Computed values

B at the Σ5 (310)[001] symmetric tilt grain boundary in fcc Ir, 1.07 solute atoms per nm²; r²SCAN (remark: this method missed its lab check); segregation energy from its most stable site in bulk Ir (negative if bound) (most stable site): -1.77 eV